DFT results

Compound	System	Theory	Remark	Overall reaction energy, normalized per atom removed [eV]
fluorinated α-Al2O3(0001), with 15.3 F per nm²	reaction Al* + 3 F* + 3 HBr(g) → Al vacancy + AlBr3(g) + 3 HF(g) at a top Al atom (originally bonded to 3 O and 3 F), 1.37 nm² cell	r²SCAN+rVV10	this method missed its lab check on which materials etch	5.52
(100) HfF4	reaction Hf* + 4 F* + 4 SiH4(g) → Hf vacancy + HfH4(g) + 4 SiH3F(g) at a top Hf atom (originally bonded to 6 F), 1.52 nm² surface cell	RPBE//r²SCAN+rVV10	r2SCAN+rVV10 missed its lab check on which materials etch	5.85
InF3(01-12)	reaction In* + 3 F* + 3 Zn(C2H5)2(g) → In vacancy + In(C2H5)3(g) + 3 ZnF(C2H5)(g) at a top In atom (originally bonded to 6 F), 1.17 nm² cell	HSE06-D3(BJ)//r²SCAN+rVV10	r2SCAN+rVV10 missed its lab check on which materials etch	3.75
β-ZrF4(100) plus one ZrF4 formula unit	reaction Zr* + 4 F* + SiCl4(g) → ZrF3Cl(g) + SiFCl3(g) at the added Zr atom (originally bonded to 6 F), 1.54 nm² surface cell	RPBE//r²SCAN+rVV10	r2SCAN+rVV10 missed its lab check on which materials etch	-0.43
alpha-AlF3 (01-12) slab with one surplus AlF3 formula unit on the surface	reaction Al* + 3 F* + 3 SiI4(g) → AlI3(g) + 3 SiFI3(g) at the added Al atom (originally bonded to 5 F), 1.92 nm² surface cell	rev-vdW-DF2//r²SCAN+rVV10	r2SCAN+rVV10 missed its lab check on which materials etch	2.36
clean a-HfO2	reaction Hf* + 4 CH3OH(g) → Hf vacancy holding 4 H + Hf(OCH3)4(g) at a top Hf atom (originally bonded to 5 O), 1.19 nm² surface cell	RPBE//r²SCAN+rVV10	r2SCAN+rVV10 missed its lab check on which materials etch; one patch of a glass that a learned potential made	-1.73
HfF4(100) slab with one more HfF4 unit	reaction Hf* + 4 F* + 3 SiBr4(g) → HfFBr3(g) + 3 SiFBr3(g) at the added Hf atom (originally bonded to 6 F), 1.52 nm² surface cell	r²SCAN+rVV10	this method missed its lab check on which materials etch	1.03
5-fold site on the ScF3(100) surface	reaction Sc* + 3 F* + 2 HBr(g) → Sc vacancy + ScFBr2(g) + 2 HF(g) at a top Sc atom (originally bonded to 5 F), 1.62 nm² surface cell	ωB97M-V//r²SCAN+rVV10	r2SCAN+rVV10 missed its lab check on which materials etch; the vacancy's form may be peculiar to r2SCAN+rVV10	5.65
bare (100) facet of NiO	reaction Ni* + 2 Hacac(g) → Ni vacancy holding 2 H + Ni(acac)2(g) at a top Ni atom (originally bonded to 5 O), 1.38 nm² surface cell	r²SCAN+rVV10	this method missed its lab check on which materials etch; another spin state is close in energy	-0.03
(10-14) NiCl2	reaction Ni* + 2 Cl* + iPrOH(g) → Ni vacancy + NiCl(OiPr)(g) + HCl(g) at a top Ni atom (originally bonded to 5 Cl), 1.44 nm² surface cell	ωB97M-V//r²SCAN+rVV10	r2SCAN+rVV10 missed its lab check on which materials etch	4.16
sixfold-coordinated site on GaF3(01-12)	reaction Ga* + 3 F* + 3 HCl(g) → Ga vacancy + GaCl3(g) + 3 HF(g) at a top Ga atom (originally bonded to 6 F), 2.01 nm² surface cell	ωB97M-V//r²SCAN+rVV10	r2SCAN+rVV10 missed its lab check on which materials etch	3.20
(0001) LaF3	reaction La* + 3 F* + 2 Si(CH3)3(OCH3)(g) → La vacancy + LaF(OCH3)2(g) + 2 SiF(CH3)3(g) at a top La atom (originally bonded to 9 F), 1.33 nm² surface cell	r²SCAN+rVV10	this method missed its lab check on which materials etch	6.51
fluorinated wurtzite ZnO(10-10) with 11.9 F/nm²	reaction Zn* + 2 F* + 2 NMe3(g) → Zn vacancy + ZnF2(NMe3)2(g) at a top Zn atom (originally bonded to 4 F and 1 O), 1.34 nm² surface cell	r²SCAN+rVV10	not checked against measurements; the surface is metastable, as it has a lower form	0.54
fluorinated β-Ga2O3(010) with 11.6 F/nm²	reaction Ga* + 3 F* + 3 CH3OH(g) → Ga vacancy + Ga(OCH3)3(g) + 3 HF(g) at a top Ga atom (originally bonded to 3 F and 2 O), 1.37 nm² surface cell	RPBE//r²SCAN+rVV10	r2SCAN+rVV10 missed its lab check on which materials etch; the surface is metastable, as it has a lower form	3.19